Computed values

HSE06 predicts that TiWO$_{5}$ (Pmn2$_{1}$, No. 31) has a theoretical E$_{g}$ (direct) of 3.196 eV.

PET-OMAD-S+D3(BJ) (machine-learned potential) gives PbSnP$_{2}$ (R3m, No. 160) a mean atomic volume of 28.4 A^3/atom.

PBE predicts that RuPdNiSi$_{6}$ (I4mm, No. 107) has a theoretical E$_{gap}$ of 0.00 eV.

PBEsol gives GeSi$_{2}$N$_{4}$ (Cc, No. 9) (-2.25% (001) biaxial strain) an electron effective mass m* of 0.77 m_0.